DFT results

formula, symmetry, case, method, remark, result
wurtzite GaN, -, "B(Ga)-P(N) complex, charge 0, atom: P with 1 B at 1.96 Å and 3 Ga at 2.23 Å, part of the defect", DFT-r2SCAN, -, ground-state Bader charge of P -1.06 e
GaSb, F-43m, "Sb-site P at the (111) ISF, charge state 0", DFT-r2SCAN, -, "net atomic charge of P from Bader analysis, site nearest the fault plane -0.87 e; nearest-neighbour distance of P at the site closest to the fault plane 2.439 angstrom; QTAIM charge of P at a site remote from the fault -0.86 e; shortest bond length of P in the bulk-like region away from the fault 2.439 angstrom; relaxation volume far from the fault -19.7 Å3"
cubic InP, F-43m, "point defect P(i), charge +1, atom: P with 2 P at 2.22 Å and 1 In at 2.46 Å, part of the defect", DFT-r2SCAN, -, ground-state Bader charge of P -0.28 e; change in P Bader charge relative to the perfect crystal 0.54 e
hydroxylated monoclinic ZrO2(-111) surface (4.5 bridging OH/nm²), -, "P atom (in C4H10O3P; bonded to 3 O and C) of reacted BuPO3H2 (split into C4H10O3P (on Zr) and H (on O)), adsorption density 0.75 nm⁻²", r2SCAN on r2SCAN+rVV10 geometries, other products may be lower, "ground-state Bader charge of P 3.48 e; QTAIM charge of P in the presence of the core hole, including the hole's charge 2.78 e; extra electrons in the adsorbate's Bader volumes with the core hole relative to the ground state (overestimate of charge transfer) 0.18"